Compound, Space group, Theory, Formation energy [eV/atom]
HfMoSi4, P4/mmm, r²SCAN, -0.4